Computed values

According to PBEsol, MnIrGa (I4mm) (constrained to the MnCoGa lattice) has a density of states within about 0.2 eV of the Fermi level of 1.044 states/eV per atom, a mean Fermi velocity of 2.181 10⁵ m/s, a spin polarisation near the Fermi level of 36.84 % and a largest spin moment on one atom of 2.348 μB.

At the r2SCAN level, NbRu2 (P-6m2) shows a density of states within about 0.2 eV of the Fermi level of 0.983 states/eV per atom, a Drude plasma energy (mean over directions) of 5.991 eV, a Drude plasma energy (in the basal plane) of 6.747 eV, a Drude plasma energy (along c) of 4.079 eV, a resistivity times mean free path, ρλ (mean over directions) of 7.447 10⁻¹⁶ Ω m² and a resistivity times mean free path, ρλ (in the basal plane) of 5.977 10⁻¹⁶ Ω m².

According to BLYP, HfZrCN (I41md) has a density of states within about 0.2 eV of the Fermi level of 0.238 states/eV per atom.

At the HISS level, Rh2AlSi2 (P-3m1) (constrained to the Ni2AlSi2 lattice) shows a density of states within about 0.2 eV of the Fermi level of 0.150 states/eV per atom.

According to optB88-vdW, Cu2Zn3 (P-3m1) (constrained to the Cu2Al3 lattice) has a density of states within about 0.2 eV of the Fermi level of 0.346 states/eV per atom.

According to r²SCAN+rVV10, PbSTe (P63mc) (remark: doubtful) has a density of states within about 0.2 eV of the Fermi level of 0.719 states/eV per atom.

At the HSE06 level, Y2NBi (P4/nmm) shows a density of states within about 0.2 eV of the Fermi level of 0.039 states/eV per atom.

At the PBEsol level, Zr2PdSb3 (P-4m2) (under biaxial strain of +3% in the (001) plane) shows a density of states within about 0.2 eV of the Fermi level of 0.557 states/eV per atom, an energy relative to the unstrained cell of 20.16 meV/atom and a mean in-plane stress, positive in tension of 4.831 GPa.